First-principles data

- bare, unpassivated amorphous Al$_2$O$_3$, surface O atom (bonded to 2 Al, and to Ga of the adsorbate; 0.2 Å below the adsorbate-free surface's top heavy atom) beside reacted GaMe3 (split into C2H6Ga (on O) and CH3 (on Al)), areal coverage of 0.90 per square nanometer: PBEsol ΔSCF on r²SCAN+rVV10 geometries (remark: its lab check passed, but had no case like this; one small patch, and a learned potential made the glass; other products may be lower) core-level O 1s binding energy (from the vacuum level of the adsorbate-free surface, calibrated to one measured line) 536.30 eV, core-level O 1s binding-energy shift (relative to the substrate's own line) -0.59 eV
- a-HfO$_2$ functionalized with OH at 6.7 groups/nm², surface O atom (bonded to 2 Hf; accepting an H bond from N; 1.3 Å below the adsorbate-free surface's top heavy atom) beside reacted Al(NMe2)3 (turned into C6H19AlN3 (with H from the slab, on Hf and O)), areal coverage of 0.84 per square nanometer: r²SCAN ΔSCF on r²SCAN+rVV10 geometries (remark: its lab check passed, but had no case like this; one small patch, and a learned potential made the glass; other products may be lower) core-level O 1s binding energy (from the vacuum level of the adsorbate-free surface, calibrated to one measured line) 534.31 eV, core-level O 1s binding-energy shift (relative to the substrate's own line) -0.04 eV, initial-state part of the O 1s shift (relative to the substrate's own line) -0.09 eV, final-state (screening) part of the O 1s shift (relative to the substrate's own line) 0.05 eV
- a-SiO$_2$ functionalized with OH at 4.1 groups/nm², surface O atom (bonded to Si, and to V of the adsorbate; accepting an H bond from O; 0.6 Å below the adsorbate-free surface's top heavy atom; one of 2 alike) beside the adsorbed product of the step O-H* + O-VOCl2* → (O)2VOCl* + HCl (earlier: VOCl3 binds at O-H and loses Cl as HCl), areal coverage of 0.69 per square nanometer: HSE06 ΔSCF on r²SCAN+rVV10 geometries (remark: its lab check passed, but had no case like this; one small patch, and a learned potential made the glass; the surface is metastable, as it has a lower form; the product may have lower forms) core-level O 1s binding energy (from the vacuum level of the adsorbate-free surface, calibrated to one measured line) 538.11 eV, core-level O 1s binding-energy shift (relative to the substrate's own line) -0.06 eV
- (0001) face of hexagonal-phase La$_2$O$_3$ after hydroxylation, with OH at an areal density of 10.0 nm⁻², surface O atom (bonded to 2 H and 2 La; donating 2 H bonds to O; 0.3 Å above the adsorbate-free surface's top heavy atom) beside reacted HBr (split into Br (on La) and H (on O)), areal coverage of 0.83 per square nanometer: r²SCAN ΔSCF on r²SCAN+rVV10 geometries (remark: its lab check passed, but had no case like this; one of several forms of this termination; the surface is metastable, as it has a lower form; other products may be lower; a little less sure, as it converged slowly) core-level O 1s binding energy (from the vacuum level of the adsorbate-free surface, calibrated to one measured line) 536.19 eV
- Cu(111) (clean surface), O atom (bonded to H and C, and to Cu of the surface) of intact adsorbed tBuOH, areal coverage of 1.14 per square nanometer: PBEsol ΔSCF on r²SCAN+rVV10 geometries (remark: its lab check passed, but had no case like this) core-level O 1s binding energy (from the Fermi level, calibrated to one measured line) 532.66 eV
- OH/H-terminated AlN(10$\bar{1}$0) (one OH on each top-layer Al, one H on each top-layer N), surface O atom (bonded to 2 H and Al; donating an H bond to Br, donating an H bond to O; 0.1 Å above the adsorbate-free surface's top heavy atom) beside reacted HBr (split into Br (with no bond to the surface) and H (on O)), areal coverage of 1.08 per square nanometer: r²SCAN ΔSCF on r²SCAN+rVV10 geometries (remark: its lab check passed, but had no case like this; the surface is metastable, as it has a lower form; other products may be lower) core-level O 1s binding energy (from the vacuum level of the adsorbate-free surface, calibrated to one measured line) 538.45 eV
- bare MgO(100), surface O atom (bonded to 4 Mg, and to Zr of the adsorbate; 0.4 Å above the adsorbate-free surface's top heavy atom) beside intact adsorbed Zr(NMe2)4, coverage 0.71 per nm²: HSE06 ΔSCF on r²SCAN+rVV10 geometries (remark: its lab check passed, but had no case like this) core-level O 1s binding energy (from the vacuum level of the adsorbate-free surface, calibrated to one measured line) 533.90 eV, core-level O 1s binding-energy shift (relative to the substrate's own line) 0.21 eV
- clean (110) face of TiO$_2$ in the rutile structure, surface O atom (bonded to 3 Ti, and to Hf of the adsorbate; 1.2 Å below the adsorbate-free surface's top heavy atom) beside reacted Hf(NMe2)4 (split into C6H18HfN3 (on O and Ti) and C2H6N (on Ti)), areal coverage of 0.87 per square nanometer: r²SCAN ΔSCF on r²SCAN+rVV10 geometries (remark: its lab check passed, but had no case like this; other products may be lower) core-level O 1s binding energy (from the vacuum level of the adsorbate-free surface, calibrated to one measured line) 536.25 eV, core-level O 1s binding-energy shift (relative to the substrate's own line) 0.19 eV, initial-state part of the O 1s shift (relative to the substrate's own line) 0.04 eV, final-state (screening) part of the O 1s shift (relative to the substrate's own line) 0.15 eV
- bare wurtzite ZnO(10-10), surface O atom (bonded to 3 Zn, and to Al of the adsorbate; 0.1 Å above the adsorbate-free surface's top heavy atom; O-Zn 1.94 to 2.08 Å, O-adsorbate Al 1.88 Å) beside the adsorbed product of the step AlMe2(OiPr) → AlMe(OiPr)* + Me*, coverage 0.75 per nm²: PBEsol ΔSCF on r²SCAN+rVV10 geometries (remark: its lab check passed, but had no case like this; the product may have lower forms) core-level O 1s binding energy (from the vacuum level of the adsorbate-free surface, calibrated to one measured line) 536.14 eV, core-level O 1s binding-energy shift (relative to the substrate's own line) 0.52 eV
- clean, distorted cubic TaN(100) surface, O atom (bonded to C, and to Ta of the surface) of intact adsorbed EtCOOH, areal coverage of 0.65 per square nanometer: r²SCAN ΔSCF on r²SCAN+rVV10 geometries (remark: its lab check passed, but had no case like this; the thin slab distorts; the surface is metastable, as it has a lower form; the slab is probably too thin, so it may be 0.4 eV off; at best metastable, as a reacted form is lower) core-level O 1s binding energy (from the Fermi level, calibrated to one measured line) 531.83 eV
- amorphous Ta2O5 with 4.7 OH per nm², surface O atom (bonded to 2 Ta, and to Ti of the adsorbate; 2.6 Å below the adsorbate-free surface's top heavy atom) beside the adsorbed product of the step O-H* + Ti(OiPr)4 → O-Ti(OiPr)3* + iPrOH, coverage 0.79 per nm²: PBEsol ΔSCF on r²SCAN+rVV10 geometries (remark: its lab check passed, but had no case like this; one small patch, and a learned potential made the glass; the surface is metastable, as it has a lower form; the product may have lower forms) core-level O 1s binding energy (from the vacuum level of the adsorbate-free surface, calibrated to one measured line) 535.58 eV, core-level O 1s binding-energy shift (relative to the substrate's own line) 0.24 eV
- hydroxylated bixbyite Y$_2$O$_3$(111) surface with 3.1 bridging OH groups per nm², surface O atom (bonded to 3 Y, and to Mo of the adsorbate; 0.8 Å below the adsorbate-free surface's top heavy atom) beside reacted MoO2Cl2 (split into ClMoO2 (on O and Y) and Cl (on Y)), areal coverage of 0.52 per square nanometer: PBEsol ΔSCF on r²SCAN+rVV10 geometries (remark: its lab check passed, but had no case like this; other products may be lower) core-level O 1s binding energy (from the vacuum level of the adsorbate-free surface, calibrated to one measured line) 534.27 eV, core-level O 1s binding-energy shift (relative to the substrate's own line) 1.12 eV